| Compound | Space group | System | measured | Theory | Result |
|---|---|---|---|---|---|
| Nb3VO8 | C2/m | - | - | SevenNet-l3i5 (machine-learned potential) | G_VRH 67.18 GPa; Hill Young's modulus E_H 179.7 GPa; Hill-averaged Poisson ratio 0.337; speed of sound (longitudinal, polycrystalline) 7.255 km/s; polycrystalline shear wave velocity 3.595 km/s; Debye temperature from elastic wave velocities 522.1 K |
| ThCr2Si2 | I4/mmm | - | - | PET-OMat-S (machine-learned potential) | G_VRH 60.90 GPa; Hill Young's modulus E_H 157.3 GPa; Hill-averaged Poisson ratio 0.292; speed of sound (longitudinal, polycrystalline) 5.231 km/s; polycrystalline shear wave velocity 2.836 km/s; Debye temperature from elastic wave velocities 365.0 K |
| cubic perovskite PbMoO3 | Pm-3m | - | - | PET-MAD-S 1.6 (machine-learned potential) | G_VRH 56.70 GPa; Hill Young's modulus E_H 155.3 GPa; C11 294.4 GPa; C12 149.5 GPa; C44 48.08 GPa; Hill-averaged Poisson ratio 0.369 |
| InGa2AlS6 | R3 | - | - | MACE-MPA-0 (machine-learned potential) | G_VRH 22.42 GPa; Hill Young's modulus E_H 61.67 GPa; C11 131.5 GPa; C12 77.54 GPa; C13 47.42 GPa; C33 135.7 GPa |
| niobium arsenide (NbAs) | I41md | - | - | GGA-PBEsol | G_VRH 95.55 GPa; Hill Young's modulus E_H 242.9 GPa; C11 290.6 GPa; C12 153.7 GPa; C13 121.6 GPa; C33 235.4 GPa |
| SbVC2 | P63mc | - | - | PET-MAD-S 1.6 (machine-learned potential) | G_VRH 57.09 GPa; Hill Young's modulus E_H 152.2 GPa; C11 254.4 GPa; C12 105.1 GPa; C13 99.07 GPa; C33 252.1 GPa |
| zirconium monocarbide (ZrC) | F-43m | lattice fixed to that of TiC | unstrained ZrC (B1, Fm-3m): Young's modulus = 400 GPa; unstrained ZrC (cubic, Fm-3m): shear modulus = 170 GPa (polycrystal, 293 K) | PET-MAD-S 1.6 (machine-learned potential) | G_VRH 33.64 GPa; Hill Young's modulus E_H 97.53 GPa; C11 348.0 GPa; C12 310.9 GPa; C44 50.12 GPa |
| TiNbO4 | P21 | - | - | SevenNet-0 (machine-learned potential) | G_VRH 46.62 GPa; Hill Young's modulus E_H 121.0 GPa; Hill-averaged Poisson ratio 0.297; speed of sound (longitudinal, polycrystalline) 5.871 km/s; polycrystalline shear wave velocity 3.153 km/s; Debye temperature from elastic wave velocities 456.8 K |
| ordered Cd0.5Zn0.5Te | P3m1 | - | - | PBE+D3 | G_VRH 16.29 GPa; Hill Young's modulus E_H 43.40 GPa; C11 65.15 GPa; C12 33.63 GPa; C13 26.89 GPa |
| rock-salt scandium mononitride | - | - | - | r²SCAN+rVV10 | G_VRH 172.7 GPa; Hill Young's modulus E_H 409.6 GPa; C11 432.2 GPa; C12 110.3 GPa; C44 180.9 GPa |
| WSi3O8 | C2/m | - | - | PET-OMat-S (machine-learned potential) | G_VRH 155.9 GPa; Hill Young's modulus E_H 392.0 GPa; Hill-averaged Poisson ratio 0.257; speed of sound (longitudinal, polycrystalline) 8.861 km/s; polycrystalline shear wave velocity 5.068 km/s; Debye temperature from elastic wave velocities 805.1 K |
| TiMnSi2 | P21 | - | - | PET-OMat-S (machine-learned potential) | G_VRH 71.85 GPa; Hill Young's modulus E_H 183.7 GPa; Hill-averaged Poisson ratio 0.278; speed of sound (longitudinal, polycrystalline) 6.884 km/s; polycrystalline shear wave velocity 3.815 km/s; Debye temperature from elastic wave velocities 533.1 K |